Computed values

[DFT-PBEsol] Ag2Te2Se in P-1, Mn substituting for Ag (next to 3 Ag and 5 Te), 1 in 12: substitution energy = 0.4 eV
[DFT-PBEsol] AuCu₂Sn₃ in P3̄m1, In dopant on a Sn site (site 2 of 3), 1 in 18: substitution energy = 0.0 eV
[DFT (r2SCAN)] Ti₂Pd₂InSb in Fdd2, Ge dopant on an In site, 1 in 4: substitution energy = 0.0 eV
[PET-OMat-S (machine-learned potential)] FeCo2Ga in Fm-3m, Ru substituting for Fe, 1 in 8: substitution energy = 1.1 eV
[DFT (r2SCAN)] LiHg₂AlSe₄ in I4̄, Zn dopant on a Hg site (site 1 of 2), 1 in 10: substitution energy = -1.2 eV
[DFT-PBEsol] ordered AgGaSe₁.₅Te₀.₅ in C2, S dopant on a Se site (site 1 of 2), 1 in 12: substitution energy = -0.2 eV
[DFT (LDA)] TiMoSe3Te in P3m1, S substituting for Se (site 2 of 3), 1 in 12 (remark: doubtful: it includes the strain energy of another functional's geometry): substitution energy = -0.6 eV
[SOGGA] Nb2O2F3 in C2/c, N substituting for O, 1 in 8 (remark: doubtful: it includes the strain energy of another functional's geometry): substitution energy = 2.4 eV
[SevenNet-l3i5 (machine-learned potential)] Sr₂Pd₃ in C2/c, Ca dopant on a Sr site, 1 in 12: substitution energy = -0.1 eV
[MACE-MPA-0 (machine-learned potential)] Zr₄NiSn in P4/mcc, Pb dopant on a Sn site, 1 in 4: substitution energy = 1.0 eV
[PET-OMat-S (machine-learned potential)] La₅Ru₂Ga in Fmmm, Zn dopant on a Ga site, 1 in 4: substitution energy = 0.6 eV
[DFT (r2SCAN)] YZrN₂ in R3̄m, Hf dopant on a Zr site, 1 in 7: substitution energy = 0.0 eV
[DFT (r2SCAN)] La₇RuPt₄ in Cm, Co dopant on a Pt site (site 4 of 4), 1 in 12: substitution energy = 2.9 eV
[rVV10] ordered W₀.₅Mo₀.₅SSe in Pmn2₁, Sc dopant on a W site, 1 in 4 (remark: doubtful: the cell isn't fully relaxed): substitution energy = -0.4 eV
[DFT-PBEsol] Sr₂Pt₃Al₄Ge in P4̄m2, Pb dopant on a Ge site, 1 in 4: substitution energy = 0.9 eV
[hybrid DFT (HSE06)] A15 Nb₃Pt in Pm3̄n, Ni dopant on a Pt site, 1 in 8: substitution energy = 1.8 eV
[optB86b-vdW] calcium monophosphide in P6̄2m, Sn dopant on a P site (site 1 of 2), 1 in 18 (remark: doubtful: it includes the strain energy of another functional's geometry): substitution energy = 2.1 eV
[AM05] KDP-type H₆AsNO₄, Si dopant on an As site, 1 in 4 (remark: doubtful: it includes the strain energy of another functional's geometry): substitution energy = -2.3 eV
[hybrid DFT (HSE06)] LaCu₂Zn₄ in I4/mmm, Ca dopant on a La site, 1 in 4: substitution energy = 0.3 eV
[vdW-DF2] TiNbZnSn in Pmmm, Pb dopant on a Sn site, 1 in 8 (remark: doubtful: it includes the strain energy of another functional's geometry): substitution energy = 0.8 eV
[DFT-PBEsol] stannite Cu2ZnGeSe4 in I-42m, Fe substituting for Zn, 1 in 4 (remark: doubtful: it includes the strain energy of another functional's geometry): substitution energy = 1.1 eV
[hybrid DFT (HSE06)] gamma-indium monoselenide in R3m, Pt dopant on an In site (site 2 of 2), 1 in 14 (remark: doubtful: it includes the strain energy of another functional's geometry): substitution energy = 2.2 eV
[DFT (r2SCAN)] BaSr₃Sb₂O in I4mm, F dopant on an O site, 1 in 5: substitution energy = 0.3 eV
[BEEF-vdW] Ba2In2Bi2P in C2/m, Sn substituting for Bi, 1 in 8 (remark: doubtful: it includes the strain energy of another functional's geometry): substitution energy = 0.1 eV
[rev-vdW-DF2] Ba2AuAg3Sn4 in C222, K substituting for Ba, 1 in 6 (remark: doubtful: it includes the strain energy of another functional's geometry): substitution energy = 1.6 eV
[DFT (LDA)] ordered In₀.₈Al₀.₂P₀.₂Sb₀.₈ in Cm, Cd dopant on an In site (site 2 of 4), 1 in 12 (remark: doubtful: it includes the strain energy of another functional's geometry): substitution energy = 0.4 eV
[BEEF-vdW] YbHg in Pm3̄m, Sc dopant on an Yb site, 1 in 16 (remark: doubtful: it includes the strain energy of another functional's geometry): substitution energy = 0.6 eV
[hybrid DFT (HSE06)] TlNbOF4 in C2, Zr substituting for Nb, 1 in 4 (remark: doubtful: it includes the strain energy of another functional's geometry): substitution energy = 1.2 eV
[DFT (r2SCAN)] Ti3Cu2Ga in P4/mmm, Al substituting for Ga, 1 in 4: substitution energy = 0.2 eV
[DFT-PBEsol] Hf4FeCu3 in Pmmm, Cd substituting for Cu (next to 4 Cu, 2 Fe and 8 Hf), 1 in 12: substitution energy = 0.7 eV
[rVV10] Mo3ReSe8 in Imm2, As substituting for Se (site 4 of 4), 1 in 16: substitution energy = 0.0 eV
[hybrid DFT (HSE06)] ScCu₅Sn₂ in P4/mmm, Nb dopant on a Sc site, 1 in 4: substitution energy = 1.4 eV